DFT results

| crystal | symmetry | method | result |
|---|---|---|---|
| Be4B6O12S | I-43m | r2SCAN meta-GGA | 2p orbital population per B atom (occupied states) 1.1; band center ε_2p − E_VBM of occupied B states -6.18 eV; 2p orbital population per O atom (occupied states) 4.9; band center ε_2p − E_VBM of occupied O states -4.14 eV; 3p orbital population per S atom (occupied states) 4.6; band center ε_3p − E_VBM of occupied S states -0.48 eV |
| Au9Ga2Bi | P6/mmm | r2SCAN meta-GGA | 6s orbital population per Bi atom (occupied states) 2.0; occupied Bi 6s band center relative to the Fermi level -11.01 eV; 6p orbital population per Bi atom (occupied states) 3.3; occupied Bi 6p band center relative to the Fermi level -3.47 eV |